Calculated properties

formula, case, method, remark, ¹¹⁵In nuclear quadrupole coupling constant [MHz], EFG asymmetry (Vxx − Vyy)/Vzz, local spin population from Voronoi analysis [electrons], PAW-sphere s spin population of the atom [electrons], Nd↑ − Nd↓ in the atom's PAW sphere [electrons]
bixbyite indium(III) oxide, "complex formed by a native O interstitial and Hf on the In site, charge 0, spin 1/2, on the In site with 6 O at a mean 2.19 Å, about C1 symmetry, nucleus: In with 6 O at 2.09 to 2.22 Å, 3.8 Å from the atom with the most spin", HSE06 hybrid DFT, this charge is never the stable one, 146, 0.79, 0.001, -0.002, 0.002